With TASK, we obtain for VO(PO<sub>4</sub>) (oxovanadium(V) phosphate) (Cc) a theoretical energy band gap of 3.15 eV. Calculations on Sn<sub>2</sub>AgCs (Fd-3m) with HSE yield a theoretical energy band gap of 0.00 eV. With HSE, we obtain for NbOF (P2/m) a theoretical energy band gap of 0.00 eV. With GW (G0W0 from r2SCAN), we obtain for Tl(OH)3 (R-3) (start: r²SCAN) a theoretical energy band gap of 2.61 eV. With HSE, we obtain for ilmenite-type zinc metagermanate (R-3) a theoretical energy band gap of 4.37 eV. Calculations on AgBF<sub>5</sub> (P4/n) with r²SCAN yield a theoretical energy band gap of 0.92 eV. With r2SCAN+U, we obtain for AlMoB<sub>2</sub>O<sub>6</sub> (Pnn2) a theoretical energy band gap of 3.91 eV. With r²SCAN, we obtain for GaCu<sub>5</sub>O<sub>4</sub> (P-3m1) (ISPIN = 1) a theoretical energy band gap of 0.19 eV. Calculations on MoBiSbSe<sub>5</sub> (R3m) with r2SCAN+rVV10 yield a theoretical energy band gap of 0.00 eV. With HSE, we obtain for Al<sub>2</sub>Si<sub>2</sub>O<sub>7</sub> (C2/m) a theoretical energy band gap of 7.30 eV. Calculations on La2Ni2Se5 (Pnma) with r2SCAN+rVV10 yield a theoretical energy band gap of 0.00 eV. With r²SCAN, we obtain for CdCaSe<sub>2</sub> (Pmn2<sub>1</sub>) a theoretical energy band gap of 1.51 eV. With r2SCAN+rVV10, we obtain for Sb4As2Te3 (Cm) a theoretical energy band gap of 0.00 eV. Calculations on GaTlRb<sub>2</sub>S<sub>4</sub> (I-42m) with HSE yield a theoretical energy band gap of 2.74 eV. With r²SCAN, we obtain for IrIn<sub>2</sub>O<sub>5</sub> (P2<sub>1</sub>/c) a theoretical energy band gap of 0.00 eV. Calculations on Na<sub>2</sub>BeO<sub>2</sub> (sodium beryllate) (C2/m) with r²SCAN yield a theoretical energy band gap of 3.05 eV. With HSE, we obtain for Si2ON2 (Cmc21) a theoretical energy band gap of 6.68 eV. Calculations on AgAcO<sub>2</sub> (R-3m) with HSE yield a theoretical energy band gap of 3.95 eV. With r²SCAN, we obtain for Mn<sub>2</sub>Ti<sub>2</sub>H (P4/mmm) a theoretical energy band gap of 0.00 eV. With r2SCAN+rVV10, we obtain for Sc3InSe6 (Pna21) a theoretical energy band gap of 1.06 eV. Calculations on VCu<sub>2</sub>O<sub>5</sub> (P-1) with HSE yield a theoretical energy band gap of 2.08 eV. With HSE, we obtain for Cu<sub>2</sub>AgSbS<sub>4</sub> (I-42m) a theoretical energy band gap of 0.71 eV. With r²SCAN, we obtain for Y2Mn4C5 (C2/m) a theoretical energy band gap of 0.00 eV. Calculations on ordered ScAs<sub>0.5</sub>P<sub>0.5</sub> (R-3m) with HSE yield a theoretical energy band gap of 0.00 eV.